According to DFT-PBEsol, Ga<sub>3</sub>Al<sub>2</sub>P<sub>2</sub>Sb<sub>3</sub>(11-20) (space group #160) (thickness t = 4.1 Å) has an E<sub>vac</sub> − E<sub>CBM</sub> of 3.76 eV. According to HISS, neutral V<sub>Te</sub> (next to 3 Hf) in a sheet of Hf<sub>2</sub>PtSe<sub>4</sub>Te<sub>2</sub> (27-site supercell) (remark: doubtful) has an E<sub>vac</sub> − E<sub>CBM</sub> of 4.85 eV. At the DFT-HSE06 level, the (001) facet of K<sub>2</sub>MoO<sub>2</sub>S<sub>2</sub> (potassium dioxodithiomolybdate) (space group #15) (thickness t = 12.3 Å) shows an E<sub>vac</sub> − E<sub>CBM</sub> of 3.19 eV. According to HISS+SOC, the (010) facet of BaS<sub>3</sub> (barium trisulfide) (space group #41) (thickness t = 8.6 Å) has an E<sub>vac</sub> − E<sub>CBM</sub> of 2.70 eV. At the DFT (LDA) level, Ag<sub>2</sub>GeSiS<sub>4</sub>(010) (space group #31) (thickness t = 12.8 Å) shows an E<sub>vac</sub> − E<sub>CBM</sub> of 4.07 eV. According to DFT (LDA), NaSnF<sub>2</sub>Br(001) (space group #11) (thickness t = 7.7 Å) has an E<sub>vac</sub> − E<sub>CBM</sub> of 2.57 eV. At the DFT-HSE06 level, Ag<sub>2</sub>SnTe<sub>3</sub>(100) (space group #36) (thickness t = 6.7 Å) shows an E<sub>vac</sub> − E<sub>CBM</sub> of 4.15 eV. According to HSEsol+SOC, BaHOBr(010) (space group #62) (thickness t = 4.3 Å) has an E<sub>vac</sub> − E<sub>CBM</sub> of 1.85 eV. At the HISS level, MnHfF<sub>6</sub>(10-10) (space group #148) (thickness t = 8.3 Å) shows an E<sub>vac</sub> − E<sub>CBM</sub> of 2.64 eV. At the DFT-PBEsol level, AuAlS<sub>2</sub>(101) (space group #84) (thickness t = 4.2 Å) shows an E<sub>vac</sub> − E<sub>CBM</sub> of 4.18 eV. At the r2SCAN+D3(BJ)+SOC level, CsSnFBr<sub>2</sub>(010) (space group #11) (thickness t = 8.7 Å) (remark: doubtful: the cells may differ in a second way, such as a distortion that only some of them made, so their differences needn't come from the stated change) shows an E<sub>vac</sub> − E<sub>CBM</sub> of 2.30 eV. According to DFT-r2SCAN, BaBiS<sub>2</sub>F(101) (space group #129) (thickness t = 11.8 Å) has an E<sub>vac</sub> − E<sub>CBM</sub> of 3.70 eV. At the DFT-HSE06 level, a (110) film of CsSnS3 (about 7 Å thick, with O for the outermost S) shows an E<sub>vac</sub> − E<sub>CBM</sub> of 2.26 eV. At the DFT-r2SCAN level, RbMgCrF<sub>6</sub>(11-20) (space group #149) (thickness t = 7.8 Å) shows an E<sub>vac</sub> − E<sub>CBM</sub> of 4.35 eV. According to DFT-PBEsol, the (010) surface of NaCa3Bi2H (space group Immm) (9.4 Å film) has an E<sub>vac</sub> − E<sub>CBM</sub> of 2.24 eV. According to DFT-PBEsol, Ba<sub>2</sub>TiS<sub>3</sub>Se(010) (space group #71) (thickness t = 4.9 Å) has an E<sub>vac</sub> − E<sub>CBM</sub> of 3.40 eV. At the DFT-PBEsol level, InGa<sub>3</sub>Al<sub>2</sub>As<sub>6</sub>(100) (space group #5) (thickness t = 18.2 Å) shows an E<sub>vac</sub> − E<sub>CBM</sub> of 4.21 eV. According to r2SCAN+rVV10, a sheet of MoNCl3 (space group P-1) (2 layers) has an E<sub>vac</sub> − E<sub>CBM</sub> of 6.06 eV. According to vdW-DF-cx, hexagonal barium dibromide(10-10) (space group #189) (thickness t = 14.6 Å) has an E<sub>vac</sub> − E<sub>CBM</sub> of 2.25 eV. At the DFT (LDA) level, an ultrathin sheet of Sn<sub>2</sub>GeS<sub>2</sub>Se<sub>4</sub> (space group #12) (1-layer) shows an E<sub>vac</sub> − E<sub>CBM</sub> of 5.71 eV. According to MS0, As<sub>P</sub> in a sheet of NaAlP<sub>2</sub>Se<sub>6</sub> (dopant: As, 7.14%) has an E<sub>vac</sub> − E<sub>CBM</sub> of 3.86 eV. According to DFT (LDA), MgPbF<sub>6</sub>(11-20) (space group #148) (thickness t = 13.3 Å) has an E<sub>vac</sub> − E<sub>CBM</sub> of 6.98 eV. According to DFT-PBEsol, a slab model of the (101) surface of RbIF (approximately 8 Å thick, indexed in the ordered unit cell, with K on the outermost Rb sites) has an E<sub>vac</sub> − E<sub>CBM</sub> of 2.98 eV. At the rev-vdW-DF2 level, an ultrathin sheet of YHBrI (space group #160) (1-layer) (remark: doubtful) shows an E<sub>vac</sub> − E<sub>CBM</sub> of 3.05 eV.